bare monoclinic ZrO2(-111), etch step COF2(g) → COF (on 1 O and 1 Zr) + F (on 1 Zr) (COF2 breaking its C-F bond), 1.33 nm² cell by RPBE//r2SCAN+rVV10 (remark: not checked against measurements) => adsorption energy before reaction (negative if bound) 0.20 eV, reaction energy (from the separated reactants to the product) -1.83 eV
Si(100)-(2×1), with one H on each dimer atom, etch step H2O2(g) → OH (on the site's neighbour Si) + OH (on the site's own Si), with the surface's Si-Si parted (the first reaction of H2O2 near the Si-O back bond of (*O)2(*SiH)SiH; O inserted in two of its back bonds), 1.18 nm² cell by RPBE//r2SCAN+rVV10 (remark: not checked against measurements) => adsorption energy before reaction (negative if bound) 0.16 eV, reaction energy (from the separated reactants to the product) -5.09 eV
H-covered silicon (001) surface with 2×1 periodicity, apart from the reaction site, containing one Ga atom in the nearest like top-layer site not bonded to the reaction site, reaction Si2H6(g) → SiH3* + SiH3* (dissociative adsorption) at the two atoms of one dimer (bare Si and bare Si), no H on Ga, 2.36 nm² cell by HSE06-D3(BJ)//r2SCAN+rVV10 (remark: not checked against measurements) => adsorption energy before reaction (negative if bound) -0.79 eV, reaction energy (from the separated reactants to the product) -2.90 eV
otherwise H-passivated 4H-SiC(000-1), reaction SiHCl(g) → SiHCl* (addition to dangling bonds; the Si atom bridges the two sites) at two neighbouring top atoms (bare C and bare C), 0.98 nm² cell by HSE06-D3(BJ)//r2SCAN+rVV10 (remark: not checked against measurements; one of the step's bonds has already formed) => adsorption energy before reaction (negative if bound) -3.36 eV
H-covered Si(001)-2×1, with one P atom just under the site, reaction Si3H8(g) + H* → SiH3* + Si2H6(g) (exchange with a surface group; the molecule's Si atom gives one of its own H atoms to the leaving group, and takes the surface's) at a surface Si atom, 2.36 nm² cell by rev-vdW-DF2//r2SCAN+rVV10 (remark: not checked against measurements) => adsorption energy before reaction (negative if bound) -0.45 eV
hydroxylated wurtzite ZnO(0001), with 5.6 bridging OH per nm², reaction O-H* + Sn(iPr)(NMe2)3 → O-Sn(iPr)(NMe2)2* + HNMe2 (first ligand exchange), 1.08 nm² cell by r2SCAN+rVV10 (remark: not checked against measurements; the polar slab has an unscreened field) => adsorption energy before reaction (negative if bound) -2.24 eV, reaction energy (from the separated reactants to the separated products) -1.70 eV, reaction energy (from the separated reactants to the separated products, at the best site found) -2.22 eV, reaction energy (from the separated reactants to the adsorbed products, before desorption) -2.45 eV, desorption energy of the gaseous product 0.75 eV
adsorbate-free Mo(110), reaction MoF6 → MoF5* + F* (dissociative adsorption), 1.12 nm² cell by rev-vdW-DF2//r2SCAN+rVV10 (remark: not checked against measurements) => adsorption energy before reaction (negative if bound) -2.59 eV
bare bixbyite In2O3(111), ligand transfer O* + BBr3 → O-BBr2* + Br*, which hands Br to a top In atom (originally bonded to 5 O), 1.78 nm² cell by HSE06-D3(BJ)//r2SCAN+rVV10 (remark: not checked against measurements) => adsorption energy before reaction (negative if bound) -3.12 eV
bare Si(001)-2×1 surface, reaction Si2H6(g) → Si2H5* + H* (dissociative adsorption; Si2H5 goes to the Sb atom and H to the Si atom) at the two atoms of one dimer (bare Si and bare Sb), 2.36 nm² cell by RPBE//r2SCAN+rVV10 (remark: not checked against measurements) => adsorption energy before reaction (negative if bound) 0.14 eV, reaction energy (from the separated reactants to the product, at the best site found) -0.26 eV
Ge(110) surface with all other surface sites capped by H, reaction AsH3(g) → AsH2* + H* (dissociative adsorption) at two bonded surface atoms (bare Ge and bare Ge), 1.36 nm² cell by HSE06-D3(BJ)//r2SCAN+rVV10 (remark: not checked against measurements) => adsorption energy before reaction (negative if bound) -0.84 eV, reaction energy (from the separated reactants to the product) -1.97 eV
β-Si3N4(0001) with 6.0 NH2 and 6.0 NH per nm², reaction N-SiH2I* + H → N-SiH2* + HI (ligand's removal by a hydrogen atom; following N-H* + SiH2I2 → N-SiH2I* + HI; the grafted Si is bonded to one NH of the surface), 1.50 nm² cell by rev-vdW-DF2//r2SCAN+rVV10 (remark: not checked against measurements; no other adsorption site was searched) => adsorption energy before reaction (negative if bound) -0.16 eV
Cl-covered Si(001)-2×1, with one Ge atom just under the site, reaction SiH4(g) + Cl* → H* + SiH3Cl(g) (exchange with a surface group; the two bonds swap partners) at a surface Si atom, 2.36 nm² cell by rev-vdW-DF2//r2SCAN+rVV10 (remark: not checked against measurements) => adsorption energy before reaction (negative if bound) -0.13 eV, reaction energy (from the separated reactants to the separated products) 0.02 eV, reaction energy (from the separated reactants to the adsorbed products, before desorption) 0.12 eV
bare Ge(001)-2×1 surface, reaction AsH3(g) → AsH2* + H* (dissociative adsorption; AsH2 goes to the Ge atom and H to the Sn atom) at neighbouring atoms of two dimers in one row (bare Ge and bare Sn), 2.56 nm² cell by rev-vdW-DF2//r2SCAN+rVV10 (remark: not checked against measurements; the adsorbed state is at another site) => adsorption energy before reaction (negative if bound) -0.66 eV
pristine amorphous InGaZnO4 surface, etch step HF(g) → F (on 1 In and 1 Zn) + H (on 1 O) (HF splitting its H-F bond, starting over In and O), 1.16 nm² cell by r2SCAN+rVV10 (remark: not checked against measurements; one patch of a glass that a learned potential made) => adsorption energy before reaction (negative if bound) -0.87 eV, reaction energy (from the separated reactants to the product) -1.71 eV
α-cristobalite SiO2(101) at a single-silanol coverage of 4.9 groups/nm², etch step (*CH2)(*O)2SiF + HCl(g) → (*CH2)(*O)SiClF + *OH (HCl breaking the Si-O back bond; CH2 in place of one of the site's O neighbours), 1.63 nm² cell by HSE06-D3(BJ)//r2SCAN+rVV10 (remark: not checked against measurements) => adsorption energy before reaction (negative if bound) -0.38 eV, reaction energy (from the separated reactants to the product) 0.78 eV, reaction energy (from the separated reactants to the product, at the best site found) 0.13 eV
hydroxylated β-Ga2O3(010) with 5.8 terminal and 5.8 bridging OH/nm², reaction O-H* + Hf(NEtMe)4 → O-Hf(NEtMe)3* + HNEtMe (first ligand exchange), 1.37 nm² cell by r2SCAN+rVV10 (remark: not checked against measurements) => adsorption energy before reaction (negative if bound) -1.76 eV, reaction energy (from the separated reactants to the separated products) -1.55 eV, reaction energy (from the separated reactants to the separated products, at the best site found) -2.23 eV, reaction energy (from the separated reactants to the adsorbed products, before desorption) -2.47 eV, desorption energy of the gaseous product 0.92 eV
(110) surface of MgF2, ligand transfer F* + Hhfac → hfac* + HF, which hands hfac to a top Mg atom (originally bonded to 5 F), 1.58 nm² cell by HSE06-D3(BJ)//r2SCAN+rVV10 (remark: not checked against measurements) => adsorption energy before reaction (negative if bound) -1.39 eV, reaction energy (from the separated reactants to the separated products, in the surface's lowest form found) -0.56 eV
otherwise H-covered diamond(111), reaction C2H2(g) → C2H2* (addition to dangling bonds; one C atom bonds to the bare site) at a bare C atom, a neighbouring C bears H, 0.88 nm² cell by RPBE//r2SCAN+rVV10 (remark: not checked against measurements) => adsorption energy before reaction (negative if bound) 0.04 eV, reaction energy (from the separated reactants to the product) -0.21 eV
GaN(10-10) surface without adsorbates, reaction AlCl3(g) → AlCl2* + Cl* (dissociative adsorption; AlCl2 goes to the Ga atom and Cl to the N atom) at two bonded surface atoms (bare Ga and bare N), 1.32 nm² cell by rev-vdW-DF2//r2SCAN+rVV10 (remark: not checked against measurements) => adsorption energy before reaction (negative if bound) -3.05 eV, reaction energy (from the separated reactants to the product) 0.68 eV, reaction energy (from the separated reactants to the product, at the best site found) -3.21 eV
SnF4(001), ligand transfer F* + SiCl2(CH3)2 → Cl* + SiFCl(CH3)2, which hands Cl to a top Sn atom (originally bonded to 6 F), 1.65 nm² cell by rev-vdW-DF2//r2SCAN+rVV10 (remark: not checked against measurements) => adsorption energy before reaction (negative if bound) -0.54 eV, reaction energy (from the separated reactants to the separated products) -0.76 eV, reaction energy (from the separated reactants to the adsorbed products, before desorption) -1.11 eV, desorption energy of the gaseous product 0.36 eV
bare monoclinic WO3(001), ligand transfer O* + SOCl2 → O-SOCl* + Cl*, which hands Cl to a top W atom (originally bonded to 5 O), 1.08 nm² cell by r2SCAN+rVV10 (remark: not checked against measurements) => adsorption energy before reaction (negative if bound) -0.89 eV, reaction energy (from the separated reactants to the product, at the best site found) -1.11 eV
amorphous Al2O3 with 7.2 F per nm², ligand transfer F* + Hacac → acac* + HF, which hands acac to a top Al atom (originally bonded to 2 O and 2 F), 1.11 nm² cell by ωB97M-V//r2SCAN+rVV10 (remark: not checked against measurements; one patch of a glass that a learned potential made; the surface is metastable, as it has a lower form) => adsorption energy before reaction (negative if bound) -1.76 eV, reaction energy (from the separated reactants to the separated products) -0.61 eV, reaction energy (from the separated reactants to the adsorbed products, before desorption) -0.55 eV, desorption energy of the gaseous product -0.05 eV, reaction energy (from the separated reactants to the separated products, in the surface's lowest form found) -0.84 eV
clean AlN(10-10), reaction Al(CH3)3(g) → Al(CH3)2* + CH3* (dissociative adsorption; Al(CH3)2 goes to the N atom and CH3 to the Al atom) at two bonded surface atoms (bare Al and bare N), 1.23 nm² cell by ωB97M-V//r2SCAN+rVV10 (remark: not checked against measurements) => adsorption energy before reaction (negative if bound) -3.06 eV, reaction energy (from the separated reactants to the product) -3.17 eV
clean TiN(100), etch step *NH + HF(g) → F (on 1 Ti) + *NH-H (HF splitting its H-F bond; once the site has reacted with 1 HF), 1.16 nm² cell by rev-vdW-DF2//r2SCAN+rVV10 (remark: not checked against measurements) => adsorption energy before reaction (negative if bound) -1.08 eV, reaction energy (from the separated reactants to the product) -0.48 eV
non-crystalline Ta2O5 with 4.7 surface OH per nm², reaction O-Hf(C5H5)(NMe2)2* + H2O → O-Hf(C5H5)(NMe2)(OH)* + HNMe2 (co-reactant's ligand exchange; following O-H* + HfCp(NMe2)3 → O-Hf(C5H5)(NMe2)2* + HNMe2; the grafted Hf is bonded to one O of the surface), 1.27 nm² cell by rev-vdW-DF2//r2SCAN+rVV10 (remark: not checked against measurements; one patch of a glass that a learned potential made) => adsorption energy before reaction (negative if bound) -0.68 eV, reaction energy (from the separated reactants to the separated products, at the best site found) -0.95 eV
clean Si0.25Ge0.75(001)-2×1, reaction PH3(g) → PH2* + H* (dissociative adsorption) at the two atoms of one dimer (bare Si and bare Si), 2.51 nm² cell by rev-vdW-DF2//r2SCAN+rVV10 (remark: not checked against measurements; one random arrangement of the alloy) => adsorption energy before reaction (negative if bound) -1.09 eV, reaction energy (from the separated reactants to the product) -2.02 eV